With HSE06, we obtain for hexagonal La3AgAl3Ge2 (space group P-62m) (remark: doubtful: it includes the strain energy of another functional's geometry) a formation energy of -0.7 eV/atom.
Calculations on GeC7 (space group Cm) with PBEsol yield a formation energy of 0.7 eV/atom.
Calculations on rhombohedral VGaO2 (space group R-3m) with r²SCAN+rVV10 yield a formation energy of -1.9 eV/atom.
Calculations on tetragonal SrPtAgGa2 (space group P4/nmm) with r²SCAN yield a formation energy of -0.7 eV/atom.
With r²SCAN, we obtain for Sc2Pt2Ga3Al (space group Cm) a formation energy of -1.0 eV/atom.
With r²SCAN, we obtain for trigonal Hf2VC3 (space group P-3m1) a formation energy of -0.9 eV/atom.
With r²SCAN, we obtain for orthorhombic Cs2LiAgBrCl3 (space group Pmm2) a formation energy of -1.8 eV/atom.
Calculations on trigonal Ba3FeSn2O9 (space group P-3m1) with r²SCAN+rVV10 (remark: doubtful: it includes the strain energy of another functional's geometry) yield a formation energy of -2.4 eV/atom.
Calculations on hexagonal LiBC (space group P6_3/mmc) with r²SCAN yield a formation energy of -0.5 eV/atom.
With BLYP, we obtain for orthorhombic MgTi5Ni6 (space group Immm) (remark: doubtful: it includes the strain energy of another functional's geometry) a formation energy of -0.4 eV/atom.
With PET-OMAD-S (machine-learned potential), we obtain for rhombohedral Pd3AuP8 (space group R-3) a formation energy of -0.4 eV/atom.
Calculations on tetragonal Ca2PdH4 (space group I4/mmm) with rev-vdW-DF2 (remark: doubtful: it includes the strain energy of another functional's geometry) yield a formation energy of -0.6 eV/atom.
Calculations on MoCo2Al (space group P4/mmm) with r²SCAN yield a formation energy of -0.2 eV/atom.
With SG4, we obtain for orthorhombic Mg2TiCuZn2CdSi2 (space group Amm2) a formation energy of -0.2 eV/atom.
With LDA, we obtain for monoclinic Ta4W3Mo4 (space group C2/m) (remark: doubtful: it includes the strain energy of another functional's geometry) a formation energy of -0.1 eV/atom.
With PBEsol, we obtain for rhombohedral La4HfTi2O12 (space group R-3) a formation energy of -3.5 eV/atom.